## Ca2Sc4SiSe5 in P2/m, No. 10, (101) surface plane
r2SCAN results
surface energy: 0.60 J/m^2

## Ba3Y4O9 in P6_322, No. 182, (11-20) surface plane
r2SCAN results
surface energy: 1.11 J/m^2

## BeSiAsP in Pmm2, No. 25, (011) surface plane
r2SCAN results
remark: may be polar
surface energy: 1.32 J/m^2

## Heusler Ru2TaGa in Fm-3m, (331) surface
r2SCAN results
surface energy: 2.97 J/m^2

## WMoS4 in P-3m1, No. 164, (0001) surface plane
r2SCAN+rVV10 results
surface energy: 0.20 J/m^2

## Y4AsSe3 in P4/mmm, (110) surface
r2SCAN results
surface energy: 0.61 J/m^2

## Ti3GaC2 in P6_3/mmc, No. 194, (20-21) surface plane
r2SCAN results
surface energy: 2.23 J/m^2

## Ta5W4B2 in Cmmm, (131) surface
r2SCAN results
surface energy: 3.40 J/m^2

## SrCo2Ga3Al6 in P6/mmm, No. 191, (21-30) surface plane, spin polarisation off
r2SCAN results
surface energy: 1.39 J/m^2

## LiGeNbO5 in P2_1/c, No. 14, (110) surface plane
r2SCAN+rVV10 results
surface energy: 1.04 J/m^2

## Cd3SeS2 in I4/mmm, No. 139, (001) surface plane
r2SCAN+rVV10 results
surface energy: 0.47 J/m^2

## HfZrAu4 in P4/mmm, (210) surface
r2SCAN results
surface energy: 1.54 J/m^2

## Laves phase Mg2Ir3Si, (0001) surface plane
r2SCAN results
surface energy: 1.78 J/m^2

## ReP3 in Pnma, No. 62, (201) surface plane
r2SCAN results
surface energy: 1.58 J/m^2

## Cu7Be6 in P4/m, (150) surface
r2SCAN results
surface energy: 1.90 J/m^2

## RbNi2P2 in I4/mmm, No. 139, (001) surface plane, spin polarisation off
r2SCAN results
surface energy: 0.41 J/m^2

## LuYCo4 in Immm, No. 71, (130) surface plane
r2SCAN results
surface energy: 1.87 J/m^2

## TaNb6Al in Pm-3, No. 200, (321) surface plane
r2SCAN results
surface energy: 2.54 J/m^2

## Ru2Se3S in R-3, No. 148, (11-20) surface plane
r2SCAN+rVV10 results
remark: may be polar
surface energy: 1.61 J/m^2

## Cs6CdTl6Pb6 in R-3, (02-21) surface
r2SCAN results
surface energy: 0.19 J/m^2

## Ag3Sn3Ge2P6 in I-43m, No. 217, (411) surface plane
r2SCAN+rVV10 results
remark: perhaps lowered by a distortion
surface energy: 0.91 J/m^2

## KYTe4 in P4/nbm, (001) surface
r2SCAN+rVV10 results
surface energy: 0.37 J/m^2

## Y7ZrW4N16 in P-1, No. 2, (010) surface plane
r2SCAN results
remark: may be polar
surface energy: 1.30 J/m^2

## Ca3Ag4I10 in P-1, No. 2, (001) surface plane
r2SCAN results
surface energy: 0.02 J/m^2